DFT results

Calculations on the (001) facet of CaLaAgSe<sub>3</sub> (P2<sub>1</sub>/m) (17.9 Å thick) with HSE yield a theoretical smallest direct gap of 1.696 eV.